amorphous In-Ga-Zn-O (In:Ga:Zn = 1:4:1), Zn atom (bonded to 5 O at 1.90 to 2.43 Å), melt-quench model no. 2, without defects by r2SCAN with semicore states (remark: such values missed their lab check; a learned potential made the glass) → ⁶⁷Zn quadrupole coupling constant (C_Q) -7.9 MHz
Na–Se pair (neutral atoms, isolated), lowest-lying state found, measured from the free-atom dissociation limit by scalar-relativistic r2SCAN (remark: not checked against measurements) → interatomic potential at 1.1 Å 39.42 eV, interatomic potential at 1.2 Å 26.60 eV, interatomic potential at 1.3 Å 18.27 eV, interatomic potential at 1.4 Å 12.52 eV, interatomic potential at 1.5 Å 8.375 eV, interatomic potential at 1.6 Å 5.306 eV
amorphous SiO2 surface bearing 4.1 OH groups per nm², reaction O-H* + MoOF4 → O-MoOF3* + HF at a full inhibitor layer of acetic acid (bound by AcOH + OH* → C2H3O2* + H2O; 3.4 per nm²), less one molecule per cell,, cell footprint 1.45 nm² by ωB97M-V//r2SCAN+rVV10 (remark: not checked against measurements; one patch of a glass that a learned potential made; the slab has a lower form) → transition-state energy relative to the separated reactants 0.15 eV, barrier height measured from the adsorbed state 1.21 eV, shift of the transition-state energy by the inhibitor, inhibited less uninhibited surface, each at its best site 0.58 eV, E(adsorbed products) − E(separated reactants) -0.74 eV, overall energy change of reaction from isolated reactants to isolated products -0.04 eV
2H-WS2 (P63/mmc), complex formed by interstitial hydrogen and interstitial hydrogen, 2H polytype, at the measured lattice, charge 0, C2h symmetry, atom: one of the defect's two H, with 1 H as neighbours by DFT-r2SCAN → largest wavenumber from the one-atom partial Hessian (rest of the lattice frozen) 2967 1/cm, Einstein wavenumber along the intermediate principal axis (all other atoms fixed) 599 1/cm, single-atom vibrational frequency in the softest direction with all other atoms frozen 464 1/cm
gas-phase dissociative ionization e⁻ + GeCl2(PMe3) → GeCl2 + PMe3⁺ + 2 e⁻ by r2SCAN-D4//ωB97X-D3(BJ) (remark: not checked against measurements) → thermochemical reaction threshold ΔE(0 K) 8.73 eV
V_O near the interfaces of a HfO2/SiO2 bilayer on Si(110), 1.5 Å from interface 2 (first SiO2/HfO2 interface), on the a-HfO2 side, 3 Hf in the site's coordination shell by DFT-r2SCAN (remark: one site in one model; the same calculation in HSE06 missed its lab check) → +1/0 CTL with respect to the VBM of Si 0.56 eV
reaction Al(CH3)* → Al* + CH3* on Al-terminated Al3Ta(110) by harmonic transition-state theory on RPBE//rev-vdW-DF2 → log10 of the rate constant of the forward reaction in s⁻¹ at 200 °C 5.3, log10 of the rate constant of the forward reaction in s⁻¹ at 300 °C 6.4, log10 of the rate constant of the forward reaction in s⁻¹ at 400 °C 7.2, log10(k_rev/s⁻¹) at 300 °C, per site at unit coverages 6.1
CHCC⁺ + N + 2e⁻ channel in electron ionization of gaseous HC3N, parent molecule: cyanoacetylene by ωB97M-V//ωB97X-D3(BJ) → thermochemical reaction threshold ΔE(0 K) 17.51 eV
dissociative electron capture by Sn(CF3) in the gas phase to form Sn⁻ and CF3 by B2GP-PLYP-D3(BJ)//ωB97X-D3(BJ) (remark: not checked against measurements) → thermochemical reaction threshold ΔE(0 K) 1.15 eV
Ba1 Ni1 Sn3 (I4mm), r2SCAN-relaxed structure by r2SCAN+SOC → specific Sharvin conductance, (001) plane 0.285 ×10¹⁵ S/m², specific Sharvin conductance, (100) plane 0.374 ×10¹⁵ S/m², specific Sharvin conductance, (110) plane 0.366 ×10¹⁵ S/m², specific Sharvin conductance, (101) plane 0.372 ×10¹⁵ S/m², specific Sharvin conductance, (111) plane 0.367 ×10¹⁵ S/m²
reaction MoH2Cp2* + O* → MoH2(cyclo[CCHCHCHCH])(Cp)* + OH* on Mo(111) by rev-vdW-DF2 → C-H separation at the saddle point for the dissociating bond 1.45 Å, H···O distance in the TS geometry (bond making) 1.25 Å, imaginary frequency of the transition state (magnitude, rigid slab) 1411 1/cm, net Bader charge of the adsorbate at the transition state -2.43 e, change in forward activation energy on including zero-point energy -0.17 eV
the gas-phase dissociative ionization e⁻ + GaF(OH) → GaF + OH⁺ + 2 e⁻ by ωB97M-V//ωB97X-D3(BJ) (remark: not checked against measurements) → thermochemical reaction threshold ΔE(0 K) 14.78 eV
interstitial B at the Σ9 (221)[1-10] symmetric tilt grain boundary in fluorite CoSi2, one solute atom per 1.27 nm² by DFT-r2SCAN (remark: not checked against measurements) → Rice-Wang embrittlement energy per solute atom, signed negative for embrittlers and positive for cohesion enhancers, solute not redistributed after cleavage -0.26 eV, change in work of separation per unit area (solute left in its as-cleaved position) -0.03 J/m2, ΔEFS, interstitial solute from bulk CoSi2 to the cleaved surface, solute not relocated after cleavage (negative if bound) -1.71 eV
gaseous FeF2(CO)4, name: tetracarbonyldifluoroiron by ωB97M-V//ωB97X-D3(BJ) (remark: not checked against measurements) → vertical detachment energy of the isomerized anion 3.26 eV
Sb-doped polar orthorhombic Hf0.5Zr0.5O2 (Pca2₁) with Sb on 6.25% of cation sites and charge-compensating vacancies on 1.56% of O sites, stress-free boundary conditions, one quasirandom Hf15Zr15Sb2O63 simulation cell, whole-cell polarization switching that swaps polar and spacer layers by r2SCAN+rVV10 (remark: not checked against measurements) → energy of the polarization-reversed state with respect to the starting state, for a fixed dopant arrangement 23.2 meV per formula unit, half the switched polarization along c 46.9 μC cm⁻²
gas-phase reaction V(NMe2)4 + H2O → V(NMe2)3(OH) + HNMe2 by ωB97M(2)//PBE0-D3(BJ) (remark: not checked against measurements; the barrier from the reactants' complex may be much higher) → enthalpy of activation at 298 K (one step, relative to separated reactants) 10.9 kJ mol⁻¹